Computed values

A neutral Te vacancy (site 5 of 6) in Mg3Cd2HgTe6 (Cm) (36-atom cell) was studied in LDA, where its calculated largest gap near E$_F$ equals 1.363 eV and its calculated gap between the highest occupied and lowest unoccupied levels equals 1.363 eV.
Within MACE-MPA-0 (machine-learned potential), Ag$_2$Nb$_3$Se$_6$Te (Amm2) is found to have an E$_{form}$ of -0.65 eV/atom.
Within r2SCAN+SOC, the (10$\bar{1}$0) facet of MgHfSn$_2$ intermetallic (R$\bar{3}$m) (5.7 Å thick layer) (remark: doubtful) is found to have a density of states N(E) averaged over approximately E$_F$ ± 0.2 eV of 0.509 states/eV per atom.
Within LDA, the (100) facet of scandium gallium nitride Sc$_5$Ga$_2$N$_7$ (C2/m) (9.8 Å thick layer) (remark: doubtful: it includes the strain energy of another functional's geometry) is found to have a specific surface energy of 1.84 J/m².
A Sr$_\text{U}$ center in uranium tungsten boride UWB$_4$ (Cmmm) (on 1 of 4 sublattice sites) was studied in r2SCAN-L (remark: doubtful), where its net spin magnetization integrated over the cell equals 4.995 μB.
A Vac$_\text{Si}^{0}$ center (site 4 of 6) in ordered Ge$_{0.5}$Si$_3$Sn$_{0.5}$C$_3$ (Cm) (pure-element reservoirs, 42-atom supercell) was studied in OFR2 (remark: doubtful: it includes the strain energy of another functional's geometry), where its E$_f$ equals 5.58 eV.
Mo$_2$As$_2$P (Cm) was studied in PET-OMat-S (machine-learned potential), where its G$_{Hill}$ equals 69.22 GPa, its polycrystalline Young's modulus (Hill) equals 170.6 GPa, its largest normal-mode wavenumber at the simulation cell's Brillouin-zone center equals 377.8 cm-1, its ΔE$_{mix}$ vs. C2/m Mo$_2$P$_3$ and C2/m Mo$_2$As$_3$ equals 7.464 meV atom⁻¹, its ν (Hill average) equals 0.232 and its polycrystalline longitudinal sound velocity equals 5.223 km/s.
The (110) facet of Sc$_3$PdNi$_2$ intermetallic (P4/mmm) (4.5 Å thick layer) was studied in r²SCAN, where its avg. NN distance r$_{NN}$ equals 2.500 Å, its distance between the top and bottom atomic planes of the slab equals 2.392 Å and its min. internuclear distance equals 2.446 Å.
Within r²SCAN, an Y$_\text{Sc}$ center (next to 2 Hf and 10 Sc) in Sc$_7$Hf$_2$ intermetallic (P$\bar{3}$1m) (x_Y = 4.76%) is found to have a density of states N(E) averaged over approximately E$_F$ ± 0.4 eV of 1.484 states/eV per atom.
Within MS-B86bl, the (110) facet of FePd$_3$Cu intermetallic (Cmcm) (7.6 Å thick layer) (remark: doubtful) is found to have a spin polarisation in the vicinity of the Fermi level of -39.45 %.
Within LDA, a Mn$_\text{Ti}$ center in titanium disilicide (TiSi$_2$) (P3$_2$12) (on 1 of 9 sublattice sites) is found to have a density of states N(E) averaged over approximately E$_F$ ± 0.4 eV of 0.397 states/eV per atom.
The (110) facet of Y$_5$NiAu$_4$ intermetallic (P4/mmm) (7.5 Å thick layer) was studied in PBEsol, where its specific surface energy equals 1.13 J/m².
The (010) facet of CuSbS (Pnma) (7.9 Å thick layer) was studied in SOGGA (remark: doubtful: it includes the strain energy of another functional's geometry), where its specific surface energy equals 0.47 J/m².
Within PBEsol, an Al$_\text{Co}^{0}$ center in CoNi$_2$AgAl$_4$ intermetallic (P4/mmm) (pure-element reservoirs, 32-atom supercell) is found to have an E$_f$ of 2.05 eV.
CsLiCd3O4 (Cm) was studied in r²SCAN, where its average volume per atom equals 16.0 Å^3/atom.
A neutral W vacancy (site 1 of 3) in NbW3SSe7 (Pm) (24-atom cell) was studied in HSE06 (remark: doubtful: the cell, or its vacuum, may be too small for this result), where its density of states N(E) averaged over approximately E$_F$ ± 0.4 eV equals 0.060 states/eV per atom.
Within HSE06, a Zn$_\text{i}^{0}$ center in ordered Mg$_{0.4}$Zn$_{0.6}$S$_{0.6}$Te$_{0.4}$ (R3m) (30 atoms/cell) is found to have a largest displacement of a host atom of 0.250 Å.
A neutral Ag interstitial in Cs2ScAgF6 (Fm-3m) (40-atom cell) was studied in LDA, where its calculated largest gap near E$_F$ equals 2.571 eV and its calculated gap between the highest occupied and lowest unoccupied levels equals 0.000 eV.
Co substituting for Ni (site 2 of 3) in Y2Ni4ZnAs3 (C222) (1 in 12) was studied in PBEsol (remark: doubtful), where its net spin magnetization integrated over the cell equals 1.167 μB.
A Vac$_\text{Ge}^{0}$ center (site 2 of 4) in ordered Sn$_{0.5}$Si$_{2.5}$Ge$_2$C (P1) (24 atoms/cell) was studied in GFN1-xTB (tight binding), where its density of states N(E) averaged over approximately E$_F$ ± 0.4 eV equals 0.210 states/eV per atom.
Within r2SCAN+D3(BJ), a freestanding sheet of lanthanum lead iodide La$_2$PbI$_2$ (P$\bar{3}$m1) (2-layer stack) is found to have an ionization energy of 4.53 eV.
The (001) facet of yttrium cobalt aluminum germanide Y$_2$CoAl$_4$Ge$_2$ (I4/mmm) (9.7 Å thick layer) was studied in LDA, where its density of states N(E) averaged over approximately E$_F$ ± 0.2 eV equals 0.644 states/eV per atom.
Within r²SCAN, a neutral Ru vacancy (next to 6 Al and 2 Ti) in TiRu6Al5 (I4/mmm) (24-atom cell) (remark: doubtful) is found to have a density of states N(E) averaged over approximately E$_F$ ± 0.4 eV of 0.611 states/eV per atom.
Within HSE12, the (010) facet of yttrium indium selenide YInSe$_3$ (P2$_1$/m) (4.1 Å thick layer) is found to have a calculated band-gap energy of 2.86 eV.